{"formula": "near-interface Si vacancy in SiO2/Si0.75Ge0.25(110) with the Si0.75Ge0.25 strained to match Si", "case": "Si0.75Ge0.25 side of interface 1, d = 0.8 Å, NN = 1 O + 3 Si", "xc": "HSE06", "remark": "one site in one model; one charge is only metastable; includes a wider rearrangement of the stack; a charge may be bound only by the small cell; this method missed its lab check", "transition level above valence band of Si0.75Ge0.25 (+1/0) [eV]": -0.08, "transition level below conduction band of Si0.75Ge0.25 (+1/0) [eV]": 0.97, "transition level above valence band of amorphous SiO2 (+1/0) [eV]": 3.73, "transition level below conduction band of amorphous SiO2 (+1/0) [eV]": 3.74}